First-principles data

trigonal barium hexafluorophosphate [P-3m1, #164] by r2SCAN+rVV10 -> mass per unit volume 3.58 g/cm3, energy relative to competing phases 11 meV per atom, cohesive energy of the solid 4.50 eV atom⁻¹
orthorhombic LaFeNi4 [Cmmm, #65] by r2SCAN -> mass per unit volume 8.24 g/cm3, energy relative to competing phases 8 meV per atom, cohesive energy of the solid 4.74 eV atom⁻¹, Fermi-level density of states 0.53 per eV per atom
monoclinic YBi3Se3S3 [C2/m, #12] by r2SCAN+rVV10 -> mass per unit volume 6.28 g/cm3, energy relative to competing phases 29 meV per atom, cohesive energy of the solid 3.84 eV atom⁻¹
rhombohedral barium chromate(V) [R-3m, #166] by r2SCAN -> mass per unit volume 5.25 g/cm3, energy relative to competing phases -35 meV per atom, cohesive energy of the solid 5.48 eV atom⁻¹, Fermi-level density of states 0.10 per eV per atom [experiment: density 5.25 g/cm³ (hexagonal, 298 K)]